Computed values

* BeP₂ (beryllium diphosphide) (space group C2/c, no. 15), point defect B_Be (site 2 of 2), on 1 of 8 sublattice sites: r²SCAN unit-cell edge length a 10.01 Å, cell parameter along the b axis 9.976 Å, c-axis length 7.798 Å, mean distance between the dopant and its 4 nearest neighbours 2.017 Å, ΔV/V (per-atom volumes) -2.508 %
* Sr2AlNbO6 (space group Fm-3m), Ni substituting for Al, 1 in 4: GGA-PBEsol unit-cell edge length a 7.767 Å, mean distance between the dopant and its 6 nearest neighbours 1.928 Å, ΔV/V (per-atom volumes) 0.067 %
* Heusler TiCu₂Al, point defect Ag_Cu, on 1 of 16 sublattice sites: r²SCAN unit-cell edge length a 6.010 Å, mean distance between the dopant and its 8 nearest neighbours 2.674 Å, ΔV/V (per-atom volumes) 1.488 %
* ordered Sc₀.₅In₀.₅N (space group P3m1, no. 156): r²SCAN unit-cell edge length a 3.566 Å, c-axis length 10.79 Å
* Zr₂Sn₂FeCo (space group P42₁2, no. 90): GGA-PBEsol unit-cell edge length a 6.532 Å, c-axis length 4.877 Å, ρ 8.533 g cm⁻³, nearest-neighbor distance averaged over all atoms 2.566 Å, mean nearest-neighbour distance of Co 2.241 Å
* ZrRu₃C (space group Pm-3m, no. 221), point defect Ti_Zr, on 1 of 8 sublattice sites: r²SCAN unit-cell edge length a 4.063 Å, mean distance between the dopant and its 12 nearest neighbours 2.838 Å, ΔV/V (per-atom volumes) -0.652 %
* Ba₆Ga₅N (space group R-3c, no. 167): r²SCAN unit-cell edge length a 7.902 Å, c-axis length 41.96 Å [experiment: a = 7.905, c = 41.965 Å (trigonal)]
* Au₃SnSb₂ (space group I4/mmm, no. 139): r²SCAN unit-cell edge length a 4.008 Å, c-axis length 17.39 Å, ρ 11.33 g cm⁻³, nearest-neighbor distance averaged over all atoms 2.794 Å, shortest interatomic distance 2.749 Å